Computed values

With r²SCAN+rVV10, we obtain for RbTlBr₃ (P2₁/c) a V/N of 36.0 A^3/atom.